Simulation summary

compound & symmetry & case & method & remark & result \\
\hline
AlMo(BO3)2 & R-3 & temperature: 300, mass of: Al, mass: 96.0 & Boltzmann equation in r2SCAN+U, with Al's mass set to 96 & without scattering by spins & Tr(κ$_{ph}$)/3 at room temperature from the phonon Boltzmann equation at the r2SCAN+U level, with one atomic species assigned a different mass 27.59 W/(m·K); lattice thermal conductivity along the most conductive direction at room temperature from the Boltzmann transport equation (r2SCAN+U, atomic mass of one element changed) 29.53 W/(m·K); κ$_{lat}$ along the lowest-conductivity axis (T = 300 K, BTE, r²SCAN+U, mass of one atomic species changed) 23.70 W/(m·K); κ$_{L}$,max/κ$_{L}$,min at room temperature with the mass of one element modified (r²SCAN+U, BTE) 1.25; average κ$_{L}$ without isotope scattering at room temperature (r2SCAN+U BTE, one element's mass changed) 28.40 W/(m·K); κ$_{L}$ along a at room temperature (r2SCAN+U BTE, one element's mass changed) 29.53 W/(m·K) \\
Mg$_{2}$VO$_{3}$ & Fddd, #70 & temperature: 300, grain: 20, mass of: V, mass: 24.3 & Boltzmann equation in r2SCAN+U, with V's mass set to 24.3 & without scattering by spins & Tr(κ$_{ph}$)/3 at room temperature from the phonon Boltzmann equation at the r2SCAN+U level, with one atomic species assigned a different mass 30.59 W/(m·K); lattice thermal conductivity along the most conductive direction at room temperature from the Boltzmann transport equation (r2SCAN+U, atomic mass of one element changed) 34.25 W/(m·K); κ$_{lat}$ along the lowest-conductivity axis (T = 300 K, BTE, r²SCAN+U, mass of one atomic species changed) 25.44 W/(m·K); κ$_{L}$,max/κ$_{L}$,min at room temperature with the mass of one element modified (r²SCAN+U, BTE) 1.35; average κ$_{L}$ without isotope scattering at room temperature (r2SCAN+U BTE, one element's mass changed) 32.29 W/(m·K); κ$_{L}$ along a at room temperature (r2SCAN+U BTE, one element's mass changed) 34.25 W/(m·K) \\
CdV$_{2}$O$_{4}$ & I4$_{1}$/a, #88 & temperature: 300, mass of: Cd, mass: 24.3 & Boltzmann equation in r2SCAN+U, with Cd's mass set to 24.3 & without scattering by spins & Tr(κ$_{ph}$)/3 at room temperature from the phonon Boltzmann equation at the r2SCAN+U level, with one atomic species assigned a different mass 14.88 W/(m·K); lattice thermal conductivity along the most conductive direction at room temperature from the Boltzmann transport equation (r2SCAN+U, atomic mass of one element changed) 15.47 W/(m·K); κ$_{lat}$ along the lowest-conductivity axis (T = 300 K, BTE, r²SCAN+U, mass of one atomic species changed) 13.69 W/(m·K); κ$_{L}$,max/κ$_{L}$,min at room temperature with the mass of one element modified (r²SCAN+U, BTE) 1.13; average κ$_{L}$ without isotope scattering at room temperature (r2SCAN+U BTE, one element's mass changed) 14.91 W/(m·K); κ$_{L}$ along a at room temperature (r2SCAN+U BTE, one element's mass changed) 15.47 W/(m·K) \\
KAlV$_{3}$O$_{8}$ & Cm, #8 & temperature: 300, mass of: K, mass: 85.5 & Boltzmann equation in r2SCAN+U, with K's mass set to 85.5 & without scattering by spins & Tr(κ$_{ph}$)/3 at room temperature from the phonon Boltzmann equation at the r2SCAN+U level, with one atomic species assigned a different mass 5.35 W/(m·K); lattice thermal conductivity along the most conductive direction at room temperature from the Boltzmann transport equation (r2SCAN+U, atomic mass of one element changed) 9.78 W/(m·K); κ$_{lat}$ along the lowest-conductivity axis (T = 300 K, BTE, r²SCAN+U, mass of one atomic species changed) 2.83 W/(m·K); κ$_{L}$,max/κ$_{L}$,min at room temperature with the mass of one element modified (r²SCAN+U, BTE) 3.46; average κ$_{L}$ without isotope scattering at room temperature (r2SCAN+U BTE, one element's mass changed) 5.40 W/(m·K); κ$_{L}$ along a at room temperature (r2SCAN+U BTE, one element's mass changed) 2.83 W/(m·K) \\
AlW(BO$_{3}$)$_{2}$ & R-3, #148 & temperature: 300, grain: 20, mass of: Al, mass: 183.8 & Boltzmann equation in r2SCAN+U, with Al's mass set to 183.8 & without scattering by spins & Tr(κ$_{ph}$)/3 at room temperature from the phonon Boltzmann equation at the r2SCAN+U level, with one atomic species assigned a different mass 26.65 W/(m·K); lattice thermal conductivity along the most conductive direction at room temperature from the Boltzmann transport equation (r2SCAN+U, atomic mass of one element changed) 28.70 W/(m·K); κ$_{lat}$ along the lowest-conductivity axis (T = 300 K, BTE, r²SCAN+U, mass of one atomic species changed) 22.55 W/(m·K); κ$_{L}$,max/κ$_{L}$,min at room temperature with the mass of one element modified (r²SCAN+U, BTE) 1.27; average κ$_{L}$ without isotope scattering at room temperature (r2SCAN+U BTE, one element's mass changed) 26.98 W/(m·K); κ$_{L}$ along a at room temperature (r2SCAN+U BTE, one element's mass changed) 28.70 W/(m·K) \\
spinel zinc cobaltite & - & temperature: 300, mass of: Zn, mass: 24.3 & Boltzmann equation in r2SCAN+U+rVV10, with Zn's mass set to 24.3 & - & Tr(κ$_{ph}$)/3 at room temperature from the phonon Boltzmann equation at the r2SCAN+U level, with one atomic species assigned a different mass 91.83 W/(m·K); lattice thermal conductivity along the most conductive direction at room temperature from the Boltzmann transport equation (r2SCAN+U, atomic mass of one element changed) 91.83 W/(m·K); κ$_{lat}$ along the lowest-conductivity axis (T = 300 K, BTE, r²SCAN+U, mass of one atomic species changed) 91.83 W/(m·K); κ$_{L}$,max/κ$_{L}$,min at room temperature with the mass of one element modified (r²SCAN+U, BTE) 1.00; average κ$_{L}$ without isotope scattering at room temperature (r2SCAN+U BTE, one element's mass changed) 92.81 W/(m·K); mean phonon Γ/ω at room temperature (r2SCAN+U BTE, atomic mass of one species altered) 0.40 % \\
Bi$_{3}$Ni$_{2}$MnO$_{3}$(PO$_{4}$)$_{3}$ & P-1, #2 & temperature: 300, mass of: Bi, mass: 55.0 & Boltzmann equation in r2SCAN+U, with Bi's mass set to 55 & without scattering by spins & Tr(κ$_{ph}$)/3 at room temperature from the phonon Boltzmann equation at the r2SCAN+U level, with one atomic species assigned a different mass 3.62 W/(m·K); lattice thermal conductivity along the most conductive direction at room temperature from the Boltzmann transport equation (r2SCAN+U, atomic mass of one element changed) 4.13 W/(m·K); κ$_{lat}$ along the lowest-conductivity axis (T = 300 K, BTE, r²SCAN+U, mass of one atomic species changed) 2.81 W/(m·K); κ$_{L}$,max/κ$_{L}$,min at room temperature with the mass of one element modified (r²SCAN+U, BTE) 1.47; average κ$_{L}$ without isotope scattering at room temperature (r2SCAN+U BTE, one element's mass changed) 3.63 W/(m·K); κ$_{L}$ along a at room temperature (r2SCAN+U BTE, one element's mass changed) 3.30 W/(m·K) \\
VO & Pmmn & temperature: 300, mass of: O, mass: 4.0 & Boltzmann equation in r2SCAN+U, with O's mass set to 4 & without scattering by spins & Tr(κ$_{ph}$)/3 at room temperature from the phonon Boltzmann equation at the r2SCAN+U level, with one atomic species assigned a different mass 121.88 W/(m·K); lattice thermal conductivity along the most conductive direction at room temperature from the Boltzmann transport equation (r2SCAN+U, atomic mass of one element changed) 152.13 W/(m·K); κ$_{lat}$ along the lowest-conductivity axis (T = 300 K, BTE, r²SCAN+U, mass of one atomic species changed) 92.09 W/(m·K); κ$_{L}$,max/κ$_{L}$,min at room temperature with the mass of one element modified (r²SCAN+U, BTE) 1.65; average κ$_{L}$ without isotope scattering at room temperature (r2SCAN+U BTE, one element's mass changed) 122.05 W/(m·K); κ$_{L}$ along a at room temperature (r2SCAN+U BTE, one element's mass changed) 152.13 W/(m·K) \\
KCuO$_{2}$ (potassium cuprate(III)) & Cmcm, #63 & temperature: 300, mass of: K, mass: 23.0 & Boltzmann equation in r2SCAN+U, with K's mass set to 23 & - & Tr(κ$_{ph}$)/3 at room temperature from the phonon Boltzmann equation at the r2SCAN+U level, with one atomic species assigned a different mass 6.98 W/(m·K); lattice thermal conductivity along the most conductive direction at room temperature from the Boltzmann transport equation (r2SCAN+U, atomic mass of one element changed) 15.14 W/(m·K); κ$_{lat}$ along the lowest-conductivity axis (T = 300 K, BTE, r²SCAN+U, mass of one atomic species changed) 2.26 W/(m·K); κ$_{L}$,max/κ$_{L}$,min at room temperature with the mass of one element modified (r²SCAN+U, BTE) 6.71; average κ$_{L}$ without isotope scattering at room temperature (r2SCAN+U BTE, one element's mass changed) 7.05 W/(m·K); mean phonon Γ/ω at room temperature (r2SCAN+U BTE, atomic mass of one species altered) 2.43 % \\
Ag$_{4}$NiMnAl$_{2}$O$_{8}$ & P2/m, #10 & temperature: 300, mass of: Al, mass: 58.9 & Boltzmann equation in r2SCAN+U, with Al's mass set to 58.9 & without scattering by spins & Tr(κ$_{ph}$)/3 at room temperature from the phonon Boltzmann equation at the r2SCAN+U level, with one atomic species assigned a different mass 24.29 W/(m·K); lattice thermal conductivity along the most conductive direction at room temperature from the Boltzmann transport equation (r2SCAN+U, atomic mass of one element changed) 27.94 W/(m·K); κ$_{lat}$ along the lowest-conductivity axis (T = 300 K, BTE, r²SCAN+U, mass of one atomic species changed) 18.82 W/(m·K); κ$_{L}$,max/κ$_{L}$,min at room temperature with the mass of one element modified (r²SCAN+U, BTE) 1.48; average κ$_{L}$ without isotope scattering at room temperature (r2SCAN+U BTE, one element's mass changed) 24.72 W/(m·K); κ$_{L}$ along a at room temperature (r2SCAN+U BTE, one element's mass changed) 19.56 W/(m·K) \\